Formula & Case & Functional & Remark & ΔE$_{ads}$, reactive, from the gas phase (exothermic < 0) [eV] \\
\hline
Si(nPr)Cl3 adsorbed on dried amorphous SiO2, with strained, exposed Si and 1.4 free OH per nm² & coverage 0.69 per nm², reacted: split into SiC3H7Cl2 (on O) and Cl (on Si), 1 Si-Cl bond opened & ωB97M-V//r²SCAN+rVV10 & the same calculation in r2SCAN+rVV10 missed its lab check; one small patch, and a learned potential made the glass; the surface is metastable, as it has a lower form; other products may be lower & -3.32 \\
SiH$_{2}$(ads) on clean W(110) & coverage 0.88 per nm², reacted: split into Si (on W) and 2 × H (on W), 2 Si-H bonds opened & rev-vdW-DF2 & the same calculation in r2SCAN+rVV10 missed its lab check; other products may be lower & -5.05 \\
trifluoroacetylacetone (enol) adsorbed on hydroxylated monoclinic ZrO2(-111), with 4.5 bridging OH per nm² & coverage 0.75 per nm², reacted: split into C5H4O2F3 (on Zr) and H (on O), 1 O-H bond opened & ωB97M-V//r²SCAN+rVV10 & not checked against measurements; other products may be lower & -2.01 \\
SiH$_{4}$(ads) on clean Cu(110) & coverage 0.93 per nm², reacted: split into SiH3 (on Cu) and H (on Cu), 1 Si-H bond opened & vdW-DF2 & the same calculation in r2SCAN+rVV10 missed its lab check; other products may be lower & -0.04 \\
H$_{2}$O$_{2}$ on H-terminated Si$_{0.5}$Ge$_{0.5}$(100)-(2×1), with one H per dimer atom & coverage 0.82 per nm², reacted: split into 2 × OH (on Si), 1 O-O bond opened & RPBE-D3//r²SCAN+rVV10 & not checked against measurements; one random arrangement of the alloy; other products may be lower & -4.77 \\
MoF6 adsorbed on amorphous Si3N4 with 4.3 NH2 and 4.3 NH per nm² & coverage 0.86 per nm², reacted: split into MoF5 (on N) and F (on Si), 1 Mo-F bond opened & rev-vdW-DF2//r²SCAN+rVV10 & not checked against measurements; one small patch, and a learned potential made the glass; the surface is metastable, as it has a lower form; other products may be lower & -3.01 \\
GeH$_{4}$ on the rutile SnO$_{2}$ (110) surface, bare & coverage 0.78 per nm², reacted: split into GeH3 (on O) and H (on O), 1 Ge-H bond opened & r²SCAN+rVV10 & not checked against measurements; electrons probably enter the slab's conduction band, so it's sensitive to the cell and method; depends on the slab's thickness; other products may be lower & -2.38 \\
WOCl4 adsorbed on bare Ir(111) & coverage 0.98 per nm², reacted: split into WOCl3 (on Ir) and Cl (on Ir), 1 W-Cl bond opened & vdW-DF2 & the same calculation in r2SCAN+rVV10 missed its lab check; other products may be lower & -1.57 \\
HI adsorbed on bare RuAl(110) & coverage 1.00 per nm², reacted: split into I (on Ru) and H (on Ru), 1 I-H bond opened & r²SCAN+rVV10 & this method missed its lab check; other products may be lower & -3.14 \\
H2O adsorbed on bare amorphous InGaZnO4 & coverage 0.86 per nm², reacted: split into OH (on Ga and In) and H (on O), 1 O-H bond opened & r²SCAN+rVV10 & not checked against measurements; one small patch, and a learned potential made the glass; other products may be lower & -1.55 \\
GeH$_{4}$(ads) on clean Co(0001) & coverage 1.19 per nm², reacted: split into GeH (on Co) and 3 × H (on Co), 3 Ge-H bonds opened & RPBE & the same calculation in r2SCAN+rVV10 missed its lab check & -1.91 \\
SiH3(NMe2) adsorbed on bare TiN(111), ending in Ti & coverage 1.08 per nm², reacted: split into SiC2H6N (on Ti) and 3 × H (on Ti), 2 Si-H and 1 C-H bonds opened & rev-vdW-DF2 & the same calculation in r2SCAN+rVV10 missed its lab check; other products may be lower & -6.42 \\
Cr(CO)6 adsorbed on bare cubic TaN(100), distorted & coverage 0.65 per nm², reacted: 4 of its O on 1 Ta, 3 of its C on 1 Ta, its Cr on 1 Ta, rearranged, and in the adsorbate 1 C-C bond formed, and in the surface 1 Ta-N bond formed & rev-vdW-DF2 & the same calculation in r2SCAN+rVV10 missed its lab check; the thin slab distorts; the surface is metastable, as it has a lower form; other products may be lower & -3.13 \\
hexafluoroacetylacetone (enol) adsorbed on bare rutile TiO2(110) & coverage 0.87 per nm², reacted: split into C5HO2F6 (on Ti) and H (on O), 1 O-H bond opened & ωB97M-V//r²SCAN+rVV10 & not checked against measurements; depends on the slab's thickness; other products may be lower & -2.37 \\
GaEt3 adsorbed on bare Ti(0001) & coverage 0.84 per nm², reacted: split into GaC2H5 (on Ti), 2 × C2H2 (on Ti) and 6 × H (on Ti), 2 Ga-C and 6 C-H bonds opened & vdW-DF2 & the same calculation in r2SCAN+rVV10 missed its lab check; other products may be lower & -8.01 \\
AlMe3 adsorbed on bare WC(0001), ending in W & coverage 1.14 per nm², reacted: split into AlC2H6 (on W) and CH3 (on W), 1 Al-C bond opened & vdW-DF2 & the same calculation in r2SCAN+rVV10 missed its lab check; counts from the monomer, though the vapour can be largely dimers; other products may be lower & -1.56 \\
H$_{2}$S(ads) on clean Ta(110) & coverage 0.81 per nm², reacted: split into S (on Ta) and 2 × H (on Ta), 2 S-H bonds opened & rev-vdW-DF2 & the same calculation in r2SCAN+rVV10 missed its lab check; other products may be lower & -5.45 \\
HexSH adsorbed on bare Ru(0001) & coverage 0.99 per nm², reacted: split into C6H13S (on Ru) and H (on Ru), 1 S-H bond opened & r²SCAN+rVV10 & this method missed its lab check; other products may be lower & -3.81 \\
adsorbed SiH$_{2}$I$_{2}$ on hydroxylated hexagonal-phase La$_{2}$O$_{3}$(0001) with a hydroxyl density of 10.0 OH nm⁻² & coverage 0.83 per nm², reacted: split into SiH2I (on O) and I (on La), 1 I-Si bond opened & RPBE-D3//r²SCAN+rVV10 & not checked against measurements; one of several forms of this termination; the surface is metastable, as it has a lower form; other products may be lower & -2.86 \\
GaCl3 adsorbed on hydroxylated wurtzite ZnO(0001), with 5.6 bridging OH per nm² & coverage 0.92 per nm², reacted: split into GaCl2 (on O and Zn) and Cl (on Zn), 1 Ga-Cl bond opened & HSE06-D3//r²SCAN+rVV10 & not checked against measurements; the slab has an unscreened polarization field; counts from the monomer, though the vapour can be largely dimers; other products may be lower & -4.36 \\
N2H4 adsorbed on bare Si(100), with buckled dimers (p(2×2)) & coverage 0.85 per nm², reacted: split into 2 × NH2 (on Si), 1 N-N bond opened & r²SCAN+rVV10 & this method missed its lab check; other products may be lower & -4.66 \\
F2 adsorbed on bare InP(110) & coverage 0.68 per nm², reacted: split into F (on P) and F (on In), 1 F-F bond opened & HSE06-D3//r²SCAN+rVV10 & the same calculation in r2SCAN+rVV10 missed its lab check & -6.14 \\
OH adsorbed on GaN(0001), with OH on three in four of the top Ga atoms and H2O on the rest & coverage 0.95 per nm², reacted: OH2 (with H from the surface, unbound) & rev-vdW-DF2//r²SCAN+rVV10 & not checked against measurements; the slab has an unscreened polarization field; the surface is metastable, as it has a lower form; other products may be lower & -0.98 \\
trifluoroacetylacetone (enol) adsorbed on amorphous HfO2 with 6.7 OH per nm² & coverage 0.84 per nm², reacted: split into C5H4O2F3 (on Hf) and H (on O), 1 O-H bond opened & ωB97M-V//r²SCAN+rVV10 & not checked against measurements; one small patch, and a learned potential made the glass; other products may be lower & -2.02 \\
HfCl4 adsorbed on bare β-Ga2O3(010) & coverage 0.73 per nm², reacted: split into HfCl3 (on Ga and O) and Cl (on Ga), 1 Hf-Cl bond opened & RPBE-D3//r²SCAN+rVV10 & not checked against measurements; the surface is metastable, as it has a lower form; other products may be lower & -3.49 \\
HF adsorbed on bare bixbyite Y2O3(111) & coverage 0.52 per nm², reacted: split into F (on Y) and H (on O), 1 F-H bond opened & RPBE-D3//r²SCAN+rVV10 & not checked against measurements & -2.66 \\
H$_{2}$Se on the bare p(2×2)-reconstructed Ge(100) surface with buckled dimers & coverage 0.78 per nm², reacted: split into SeH (on Ge) and H (on Ge), 1 Se-H bond opened & ωB97M-V//r²SCAN+rVV10 & the same calculation in r2SCAN+rVV10 missed its lab check; other products may be lower & -1.75 \\
O$_{3}$(ads) on clean Pd(111) & coverage 0.95 per nm², reacted: split into O2 (on Pd) and O (on Pd), 1 O-O bond opened & vdW-DF2 & the same calculation in r2SCAN+rVV10 missed its lab check; other products may be lower & -3.59 \\
HCl adsorption on the bare tetragonal-phase SrTiO$_{3}$(001) slab, TiO$_{2}$ termination & coverage 0.83 per nm², reacted: split into Cl (on Ti) and H (on O), 1 Cl-H bond opened & r²SCAN+rVV10 & not checked against measurements; the real surface's reconstruction is left out; other products may be lower & -1.91 \\
PCl$_{3}$(ads) on clean Mo(110) & coverage 0.89 per nm², reacted: split into P (on Mo) and 3 × Cl (on Mo), 3 P-Cl bonds opened & r²SCAN+rVV10 & this method missed its lab check & -8.94 \\
adsorbed SiCl(CH3)3 on the bare (10-10) facet of AlN & coverage 1.08 per nm², reacted: split into SiC3H9 (on Al and N) and Cl (on Al), 1 Si-Cl bond opened & ωB97M-V//r²SCAN+rVV10 & not checked against measurements; other products may be lower & -3.09 \\
SiMe3Cl adsorbed on bare β-Mo2N(001) & coverage 0.69 per nm², reacted: split into SiC3H9 (on Mo) and Cl (on Mo), 1 Si-Cl bond opened & rev-vdW-DF2 & the same calculation in r2SCAN+rVV10 missed its lab check; the surface is metastable, as it has a lower form; other products may be lower & -1.95 \\